Crystal; Symmetry; Case; Theory; Median mean free path of heat carriers [nm]; Median group velocity of heat-carrying phonons [km/s]; Median heat-carrier lifetime [ps]
tetragonal GdBi2O4I; P4/mmm, No. 123; temp. 600 K; r²SCAN; 7.8; 1.9; 4.7